Calculated properties

a-InGaO (In:Ga = 1:2), O atom (bonded to 3 Ga; 2.88 Å from the defect) at interstitial H (charge -1; as a hydroxyl; nearest metals Ga at 2.3 Å, Ga at 2.4 Å, Ga at 2.6 Å, Ga at 3.0 Å and In at 3.3 Å) by DFT (r2SCAN) (remark: such values missed their lab check; a learned potential made the glass; metals trap two of the electrons, and in HSE06 such forms are almost never as stable as charge +1) => quadrupole coupling C_Q of ¹⁷O 5.23 MHz, field-gradient asymmetry η 0.07
a-InGaO (In:Ga = 2:1), O atom (bonded to 4 In; 3.19 Å from the defect) at an O vacancy (charge +2; the missing O was bonded to 2 In and 1 Ga; nearest metals Ga at 2.0 Å, In at 2.3 Å, In at 2.5 Å, Ga at 2.7 Å and In at 3.0 Å) by HSE06 on r2SCAN geometries (remark: such values missed their lab check; a learned potential made the glass) => quadrupole coupling C_Q of ¹⁷O -2.41 MHz
a-InGaO (In:Ga = 1:5), O atom (bonded to 4 Ga at 1.95 to 2.11 Å), quenched sample no. 5, free of defects by HSE06 on r2SCAN geometries (remark: such values missed their lab check; a learned potential made the glass) => quadrupole coupling C_Q of ¹⁷O 2.94 MHz
amorphous In-Ga-Zn-O (In:Ga:Zn = 1:4:1), O atom (bonded to 1 In and 2 Ga; 3.93 Å from the defect) at an O vacancy (charge 0; the missing O was bonded to 1 In, 1 Ga and 1 Zn; nearest metals Ga at 1.5 Å, In at 1.8 Å, Zn at 2.5 Å, Ga at 3.3 Å and Ga at 3.5 Å) by LAK on r2SCAN geometries (remark: such values missed their lab check; a learned potential made the glass) => quadrupole coupling C_Q of ¹⁷O 3.59 MHz
a-InZnO (In:Zn = 2:1), O atom (bonded to 3 In and 1 Zn at 1.93 to 2.20 Å), quenched sample no. 3, free of defects by HSE06 on r2SCAN geometries (remark: such values missed their lab check; a learned potential made the glass) => quadrupole coupling C_Q of ¹⁷O -2.94 MHz
a-GaZnO (Ga:Zn = 5:1), O atom (bonded to 2 Ga and 1 Zn; 2.49 Å from the defect) at interstitial H (charge -1; as a hydroxyl; nearest metals Ga at 2.4 Å, Ga at 2.5 Å, Ga at 2.9 Å, Ga at 3.0 Å and Ga at 3.2 Å) by HSE06 on r2SCAN geometries (remark: such values missed their lab check; a learned potential made the glass; metals trap two of the electrons; includes a lasting rearrangement of the glass) => quadrupole coupling C_Q of ¹⁷O 4.75 MHz
a-GaZnO (Ga:Zn = 1:1), O atom (bonded to 2 Ga and 1 Zn at 1.84 to 1.97 Å) (the higher in coupling of 2 such), quenched sample no. 5, free of defects by DFT (r2SCAN) (remark: such values missed their lab check; a learned potential made the glass) => quadrupole coupling C_Q of ¹⁷O 4.89 MHz, field-gradient asymmetry η 0.14
amorphous In-Zn oxide (In:Zn = 1:5), O atom (bonded to 4 Zn; 2.27 Å from the defect) at interstitial H (charge +1; as a hydroxyl; nearest metals Zn at 2.4 Å, Zn at 2.4 Å, Zn at 2.6 Å, Zn at 2.6 Å and In at 2.7 Å) by DFT (r2SCAN) (remark: such values missed their lab check; a learned potential made the glass) => quadrupole coupling C_Q of ¹⁷O 2.25 MHz, field-gradient asymmetry η 0.78
a-InGaZnO₄ at a low density of 5.53 g/cm³, O atom (bonded to 1 In, 2 Ga and 1 Zn; 3.61 Å from the defect) at two interstitial H from a split H2 (charge 0; as one H on metal and a hydroxyl; the metals nearest to either H are Zn at 1.6 Å, Ga at 2.4 Å, Zn at 2.5 Å, Ga at 2.6 Å and Zn at 2.7 Å) by HSE06 on r2SCAN geometries (remark: such values missed their lab check; a learned potential made the glass) => quadrupole coupling C_Q of ¹⁷O -3.44 MHz
amorphous In-Ga-Zn oxide (In:Ga:Zn = 2:1:1), O atom (bonded to 3 Ga; 3.30 Å from the defect) at an O vacancy with one H 3.1 Å away (charge -1; as H on metal; the missing O was bonded to 1 Ga and 2 Zn; the metals nearest to the vacant site are Zn at 1.6 Å, Ga at 1.6 Å, Zn at 2.2 Å, Zn at 2.6 Å and In at 3.3 Å) by LAK on r2SCAN geometries (remark: such values missed their lab check; a learned potential made the glass; the structure isn't a minimum in HSE06; it may ionize in a larger cell; metals trap two of the electrons, and in HSE06 such forms are almost never as stable as charge +1) => quadrupole coupling C_Q of ¹⁷O 4.01 MHz
amorphous In-Zn oxide (In:Zn = 1:3), O atom (of a hydroxyl; neighbours Zn at 2.06 Å (which has 4 O), Zn at 2.07 Å (4 O), Zn at 2.12 Å (4 O); H at 0.972 Å; 0.97 Å from the defect) at interstitial H (charge +1; as a hydroxyl; nearest metals Zn at 2.3 Å, Zn at 2.4 Å, Zn at 2.5 Å, Zn at 2.8 Å and In at 3.3 Å) by HSE06 on r2SCAN geometries (remark: such values missed their lab check; a learned potential made the glass; includes a lasting rearrangement of the glass) => quadrupole coupling C_Q of ¹⁷O -5.18 MHz, field-gradient asymmetry η 0.84
amorphous In-Ga-Zn oxide (In:Ga:Zn = 2:3:1), O atom (bonded to 1 In, 2 Ga and 1 Zn; 3.53 Å from the defect) at interstitial H (charge -1; as a hydroxyl; nearest metals Ga at 2.5 Å, In at 2.7 Å, In at 2.8 Å, In at 3.0 Å and Ga at 3.0 Å) by DFT (r2SCAN) (remark: such values missed their lab check; a learned potential made the glass; it may ionize in a larger cell; metals trap two of the electrons, and in HSE06 such forms are almost never as stable as charge +1) => quadrupole coupling C_Q of ¹⁷O -3.39 MHz, field-gradient asymmetry η 0.20